Calculated properties

## hafnium tantalum nickel phosphide HfTaNiP in No. 11
r2SCAN results
mean Bader charge on hafnium atoms: 1.53 e
mean Bader charge on tantalum atoms: 1.10 e
mean Bader charge on nickel atoms: -1.10 e
mean Bader charge on phosphorus atoms: -1.53 e

## rubidium ruthenium tantalum oxide Rb2RuTa3O12 in No. 166
r2SCAN results
local magnetic moment on Ru: 0.51 μ_B

## intermetallic Mg2PtIn8 in No. 123
r2SCAN results
CIELAB lightness: 94
a* coordinate in CIELAB color space: 0.00
b*: 0.00
CIELAB chroma: 0.00

## lanthanum magnesium gallium germanide LaMg2GaGe in No. 107
r2SCAN results
imaginary part of the dielectric constant due to interband transitions at 3 eV: 14
imaginary part of the dielectric constant due to interband transitions at 5 eV: 8.2

## P3SeTe4Y8 in No. 166
r2SCAN+rVV10 results
Fermi-level density of states g(EF) in the presence of SOC: 0.32 per eV per atom

## La8IrAl2 in C2/m
r2SCAN results
mean Bader charge on lanthanum atoms: 0.72 e
mean Bader charge on iridium atoms: -2.39 e
mean Bader charge on aluminum atoms: -1.67 e

## MnIn2HfO6 in R3
r2SCAN+U results
band gap pressure coefficient: -3.5 meV/GPa
calculated hydrostatic deformation potential of the gap (dE_g/dlnV): 0.58 eV
calculated slope of the minimum direct gap vs. ln(V/V0): 0.60 eV
logarithmic derivative of the magnetic moment with respect to volume: 0.04
incompressibility K: 167 GPa

## ordered Mg0.75Hg0.25Po in No. 215
r2SCAN+rVV10 shifted to the HSE06 gap results
linear absorption coefficient (direct transitions, 589 nm): 14 per μm
ideal solar cell efficiency for a 0.5 μm thick absorber with direct absorption only: 27.5 %

## Pb4Te2SeS in P2/m
r2SCAN+rVV10 results
atomic volume: 30.7 Å³/atom

## barium zirconium oxide BaZrO3 in No. 140
r2SCAN results
me*: 0.56 m_0

## intermetallic Co3Cu2Al8 in No. 65
r2SCAN results
calculated band gap Eg: 0.00 eV

## intermetallic Mg5AgIn8 in No. 82
r2SCAN results
optical absorption per unit volume of a small spherical particle in water between 400 and 700 nm: 6.4 μm²/μm³
optical absorption per unit volume of a small spherical particle in water between 700 and 1350 nm: 1.7 μm²/μm³

## calcium lanthanum platinum germanide CaLa2Pt4Ge3 in No. 115
r2SCAN results
reflectivity at 450 nm: 44 %
reflectivity at 550 nm: 38 %
reflectivity at 633 nm: 44 %
reflectivity at 650 nm: 44 %

## BiFO4S in No. 62
r2SCAN results
magnitude of CQ(S): 2.96 MHz
highest S NQR frequency: 1.63 MHz
F-site Vzz: 10.9 ×10²¹ V/m²
EFG asymmetry parameter η at the F site: 0.23

## C3H10ClNO3 in No. 19
r2SCAN+rVV10 results
formation energy per atom: -0.67 eV atom⁻¹

## Os in No. 194
r2SCAN results
imaginary part of the dielectric constant due to interband transitions at 0.5 eV: 20
imaginary part of the dielectric constant due to interband transitions at 0.75 eV: 15
imaginary part of the dielectric constant due to interband transitions at 1 eV: 15
imaginary part of the dielectric constant due to interband transitions at 1.25 eV: 23
imaginary part of the dielectric constant due to interband transitions at 1.5 eV: 18
imaginary part of the dielectric constant due to interband transitions at 2 eV: 9.3

## potassium chromium oxide K4CrO5 in No. 79
r2SCAN shifted to the HSE06 gap results
calculated excess of the optical onset over the energy gap: 0.38 eV
direct-transition absorption onset at α = 10 × 10⁴ cm⁻¹: 3.46 eV
linear absorption coefficient (direct transitions, 589 nm): 0.00 per μm
ideal solar cell efficiency for a 0.5 μm thick absorber with direct absorption only: 2.5 %

## intermetallic YZr2Fe9 in No. 166
r2SCAN results
remark: metallic, and in good metals electrons carry most of the heat
K/G: 1.77
longitudinal sound velocity: 5.78 km/s
speed of sound (transverse waves): 3.28 km/s
average speed of sound: 3.65 km/s
ΘD: 443 K
lower limit of lattice thermal conductivity: 1.1 W m⁻¹ K⁻¹

## intermetallic Fe5Ni6Cu in No. 65
r2SCAN results
Cu-site Vzz: 0.40 ×10²¹ V/m²
EFG asymmetry parameter η at the Cu site: 0.25
magnitude of CQ(Cu): 2.15 MHz
highest Cu NQR frequency: 1.09 MHz

## CaCl8Ge3 in No. 8
r2SCAN+rVV10 shifted to the HSE06 gap results
n (λ = 589 nm, E at 14° to a): 1.97
principal index of refraction at λ = 589 nm with vibration direction 12° from c: 2.03
nb(589 nm): 2.42

## CaGeRhSi2 in No. 107
r2SCAN results
bulk elastic modulus: 104 GPa

## intermetallic Hf2RhAl3 in No. 194
r2SCAN results
Hf 5d partial density of states at the Fermi level per eV per Hf atom: 1.15
Rh 4d partial density of states at the Fermi level per eV per Rh atom: 0.61
Al 3p partial density of states at the Fermi level per eV per Al atom: 0.19

## intermetallic Ca2Pd3 in No. 71
r2SCAN results
imaginary part of the dielectric constant due to interband transitions at 3 eV: 10
imaginary part of the dielectric constant due to interband transitions at 5 eV: 5.3

## intermetallic Mg12InSn3 in No. 123
r2SCAN results
optical absorption per unit volume of a small spherical particle in water between 400 and 700 nm: 7.8 μm²/μm³
optical absorption per unit volume of a small spherical particle in water between 700 and 1350 nm: 3.8 μm²/μm³